Calculated properties

At the HSE level, the Al1 Lu1 Pd1(10-10) surface in P-62m (film thickness 18.6 Å) shows a work function of 3.30 eV.